DFT results

Formula  Symmetry  System  Method  Remark  Result
Re4Fe2PtPd3  P4mm  -  PET-OMat-S (machine-learned potential)  -  minimum optical phonon frequency ω_min at the Γ point (imaginary modes negative) 63.96 1/cm
AgCo₇  Fmm2  +2% isotropic strain within the (001) plane  EAM (force field)  -  V/N 12.2 Å^3/atom
BiSe₄V  C2/m  -  rev-vdW-DF2  -  calculated band gap 0.00 eV
CaAu4Sn  F-43m  -  DFT (PBEsol)  -  calculated band gap 0.00 eV
V2GaC  P63/mmc  +2% biaxial strain in the (0001) plane  CHGNet 0.3.0 (machine-learned potential)  -  V/N 12.4 Å^3/atom
Ga₂In₄SSe₅  P3m1  -  MS-B86bl  -  hole effective mass (harmonic mean over directions) 0.308 m₀
AgAl₆Co₂Cu  P3m1  external pressure of 3 GPa  HSE06 hybrid DFT  -  average DOS within approximately ±0.2 eV of the Fermi level 0.248 states/eV per atom
PSnTe₂Y₄  Imma  C2/m site ordering, fraction of unlike pairs = 46%  DFT (PBEsol)  -  formation energy -1.36 eV/atom
LuScSi  I4/mmm  -3% isotropic strain within the (001) plane  DFT (PBEsol)  -  V/N 20.1 Å^3/atom
Co7Al  Fm-3m  +1.6% biaxial strain in the (001) plane, other dimensions held  DFT (PBEsol)  -  average DOS within approximately ±0.2 eV of the Fermi level 1.361 states/eV per atom; electron spin polarization in an energy window around EF -67.30 %; largest local magnetic moment (spin contribution) 1.622 μ_B; energy difference ΔE with respect to the unstrained lattice 6.757 meV per atom; average in-plane stress (tensile positive) 6.554 GPa
CuMnO₂  P1̄  +2% [100] uniaxial strain, lateral dimensions fixed  SevenNet-0 (machine-learned potential)  -  energy difference ΔE with respect to the unstrained lattice 2.412 meV per atom; tension-positive uniaxial stress 3.039 GPa
CsLaCdTe3  Cmcm  -  CAM-B3LYP  -  calculated direct band gap 5.214 eV
AlCo₈Nb₂Ta  R3m  under uniaxial strain of +1% in the [0001] direction  DFT-LDA  doubtful  total magnetic moment per atom 0.00 μB/atom
As₄W₃  I4/mmm  -  r2SCAN+SOC  -  calculated band gap 0.00 eV
AgSb2PSe2  I-4m2  -  PET-OMat-S (machine-learned potential)  doubtful: it relaxed to a cell whose proportions differ from the given one's by over 8%  formation energy 0.07 eV/atom
Al₄InN₇Sc₂  R3m  -1% isotropic strain within the (0001) plane  r2SCAN meta-GGA  -  V/N 12.1 Å^3/atom